Computed values

LAK predicts that monoclinic Cr3Se4 in C2/m, #12 has an electronic DOS in a window of about ±0.2 eV centered on the Fermi energy of 0.244 states/eV per atom, an electron spin polarization in an energy window around E_F of 100 % and a maximum atom-resolved spin moment of 3.565 μ_B. In the lab, it shows an ordered moment of 3 μB (for Cr, 4.2 K, Cr II site). PBE gives LiAu2As2 in I4/mmm, #139 a calculated E_gap of 0.00 eV. PBE gives Sn3Zn3As4 in P-42m, #111 (at a pressure of 0.5 GPa) a volume of 26.3 Å3/atom. PBEsol gives PbMgSeTe in R3m, #160 a calculated density of 6.753 g cm⁻³, a mean nearest-neighbour distance of 2.910 Å, a unit-cell parameter a of 4.215 Å, a cell length c of 21.01 Å and a mean distance between the magnesium site and the 6 closest atoms of 2.883 Å. optB88-vdW predicts that TiSi2O6 in C222, #21 (ε_biax = -0.75% in the (100) plane) has a directionally averaged hole effective mass (harmonic mean) of 2.005 m₀, a strain energy per atom of 0.879 meV per atom and an average in-plane normal stress (+ tensile, − compressive) of -1.168 GPa. PBEsol gives Sn2SiGeO8 in Immm, #71 a m_e* of 0.23 m₀. MACE-MPA-0 (machine-learned potential) gives NbZr2GeO8 in P-4m2, #115 (remark: without LO-TO splitting) a maximum zone-center phonon frequency (no LO-TO splitting) of 658 cm⁻¹. PBE+D3(BJ) gives WMoS3Te in P3m1, #156 (ε_biax = +1.5% in the (0001) plane) an ε_⊥ (normal to the (0001) plane) of -0.658 %. PBEsol gives polar orthorhombic zirconium dioxide a calculated E_gap of 3.86 eV. As measured, ZrO2 (phase not stated) has a band gap of 5.8 eV. rVV10 gives CdCl2-type cobalt(II) chloride (+1.6% uniaxial deformation along [11-20]) (remark: without LO-TO splitting) a maximum zone-center phonon frequency (no LO-TO splitting) of 247 cm⁻¹. PBE predicts that Co3S4 in Fd-3m has a unit-cell parameter a of 9.288 Å, a calculated density of 5.058 g cm⁻³ and a mean nearest-neighbour distance of 2.164 Å. In the lab, it shows a = 9.42 Å (H1_1 (spinel type), diffraction) and a density of 4.86 g/cm³ (linneite, cubic). PBE predicts that W2CrCo3Ga2 in Pn-3m, #224 has an E_form of -0.02 eV/atom. PBE+D3(BJ) predicts that ordered MoS1.5Se0.5 in Pmn21, #31 (ε_biax = -3% in the (010) plane) has a unit-cell parameter a of 3.084 Å, a b lattice parameter of 12.43 Å, a cell length c of 5.335 Å, a calculated density of 5.962 g cm⁻³, a mean nearest-neighbour distance of 2.401 Å and a min. Mo–1NN distance of 2.374 Å. WC gives TiMoSi4 in Amm2, #38 an electronic DOS in a window of about ±0.2 eV centered on the Fermi energy of 0.615 states/eV per atom. PBE gives Y2O3 (yttria) in P42/nnm, #134 (remark: doubtful: it includes the strain energy of another functional's geometry) an energy difference ΔE with respect to the P42/mcm phase of 142.1 meV per atom. PET-MAD-S 1.6+D3(BJ) (machine-learned potential) gives In8Te3Se3S2 in Pm an E_form of -0.60 eV/atom.